Formula & Symmetry & System & Method & Remark & Result \\
\hline
tetragonal AlB$_{4}$N$_{5}$ & I$\bar{4}$m2, No. 119 & -1.5% biaxial strain in the (100) plane, other dimensions held & GFN1-xTB (tight binding) & - & strain energy 7.816 meV/atom; ⟨σ$_{∥}$⟩ (tension positive) -12.53 GPa \\
monoclinic Mn$_{2}$Hf$_{3}$Si$_{4}$ & C2/m, No. 12 & +1.5% biaxial strain in the (001) plane & PET-OMAD-S (machine-learned potential) & - & strain energy 6.983 meV/atom; ⟨σ$_{∥}$⟩ (tension positive) 4.833 GPa \\
hexagonal tungsten trioxide & P6/mmm, No. 191 & +2.25% shear strain between [1-100] and [0001] & SOGGA & - & strain energy 1.430 meV/atom; shear stress τ 1.342 GPa \\
C54 titanium digermanide & Fddd, No. 70 & +2% uniaxial strain along [100] & SevenNet-0 (machine-learned potential) & - & strain energy 1.465 meV/atom; axial stress under uniaxial loading (tensile positive) 1.466 GPa \\
PbSi6CGe6 & Cm & +1% biaxial strain in the (001) plane, other dimensions held & PET-OMAD-S (machine-learned potential) & - & strain energy 2.228 meV/atom; ⟨σ$_{∥}$⟩ (tension positive) 1.719 GPa \\
cubic BaRhSi & P2$_{1}$3, No. 198 & -1% biaxial strain in the (110) plane & CHGNet 0.3.0 (machine-learned potential) & - & strain energy 0.846 meV/atom; ⟨σ$_{∥}$⟩ (tension positive) -0.546 GPa \\
zinc-blende GaN & F-43m & -2.4% uniaxial strain along [110] & PBEsol & - & strain energy 6.421 meV/atom; axial stress under uniaxial loading (tensile positive) -6.979 GPa \\
tetragonal CrPt$_{4}$Ni$_{3}$ & I4/mmm, No. 139 & -3.6% uniaxial strain along [001], other dimensions held & PET-OMat-S (machine-learned potential) & - & strain energy 15.86 meV/atom; axial stress under uniaxial loading (tensile positive) -10.52 GPa \\
orthorhombic Ta$_{7}$V & Pmmm, No. 47 & +0.8% biaxial strain in the (100) plane & PET-OMat-S (machine-learned potential) & - & strain energy 1.237 meV/atom; ⟨σ$_{∥}$⟩ (tension positive) 1.350 GPa \\
L11 PtCu & - & -1% uniaxial strain along [11-20] & MACE-MPA-0 (machine-learned potential) & - & strain energy 1.025 meV/atom; axial stress under uniaxial loading (tensile positive) -2.401 GPa \\
B1 cadmium selenide & - & -0.75% uniaxial strain along [001] & MACE-MPA-0 (machine-learned potential) & - & strain energy 0.324 meV/atom; axial stress under uniaxial loading (tensile positive) -0.599 GPa \\
RhSbS & Pmn21 & +1.5% uniaxial strain along [100] & r2SCAN & - & strain energy 1.772 meV/atom; axial stress under uniaxial loading (tensile positive) 2.066 GPa \\
monoclinic ordered Ba$_{0.5}$Sr$_{0.5}$AgAuSnSe$_{4}$ & P2, No. 3 & -2% biaxial strain in the (001) plane & r2SCAN & - & strain energy 2.794 meV/atom; ⟨σ$_{∥}$⟩ (tension positive) -0.763 GPa \\
rock-salt indium phosphide & Fm$\bar{3}$m, No. 225 & +2.4% uniaxial strain along [110] & PBEsol & doubtful & strain energy 3.254 meV/atom \\
inverse spinel Mg2TiO4 & Imma & +3% biaxial strain in the (001) plane, other dimensions held & PBEsol & - & strain energy 18.91 meV/atom; ⟨σ$_{∥}$⟩ (tension positive) 9.248 GPa \\
rhombohedral MgCu$_{4}$P$_{2}$ & R$\bar{3}$m, No. 166 & -2% uniaxial strain along [11-20] & SevenNet-0 (machine-learned potential) & - & strain energy -0.131 meV/atom; axial stress under uniaxial loading (tensile positive) 0.486 GPa \\
hexagonal palladium sulfide & P6$_{3}$/mmc, No. 194 & -2% biaxial strain in the (0001) plane & MACE-MPA-0 (machine-learned potential) & - & strain energy 1.899 meV/atom; ⟨σ$_{∥}$⟩ (tension positive) -0.719 GPa \\
tetragonal CdHgOTe & P$\bar{4}$, No. 81 & +1.5% biaxial strain in the (001) plane & PBEsol & - & strain energy 0.857 meV/atom; ⟨σ$_{∥}$⟩ (tension positive) 0.380 GPa \\
rhombohedral PdAu & R$\bar{3}$m, No. 166 & -3% biaxial strain in the (11-20) plane & PET-OMAD-S (machine-learned potential) & - & strain energy 18.93 meV/atom; ⟨σ$_{∥}$⟩ (tension positive) -6.372 GPa \\
triclinic In$_{2}$GaBNP$_{3}$ & P1, No. 1 & +2% biaxial strain in the (010) plane, other dimensions held & PBEsol & - & strain energy 9.887 meV/atom; ⟨σ$_{∥}$⟩ (tension positive) 4.504 GPa \\
tetragonal Co$_{4}$AgRu$_{5}$ & P4/mmm, No. 123 & +2% uniaxial strain along [100] & SevenNet-0 (machine-learned potential) & - & strain energy 1.923 meV/atom; axial stress under uniaxial loading (tensile positive) 2.388 GPa \\
Si & Ia-3 & +2.4% uniaxial strain along [001] & HSE06 & - & strain energy 5.752 meV/atom; axial stress under uniaxial loading (tensile positive) 4.338 GPa \\
tetragonal PtCoCu$_{6}$ & P4/mmm, No. 123 & +0.8% biaxial strain in the (001) plane & EAM (force field) & - & strain energy 0.602 meV/atom; ⟨σ$_{∥}$⟩ (tension positive) 1.004 GPa \\
3R-CuCNS & - & -0.8% uniaxial strain along [11-20] & MACE-MPA-0 (machine-learned potential) & - & strain energy 0.091 meV/atom; axial stress under uniaxial loading (tensile positive) -0.214 GPa \\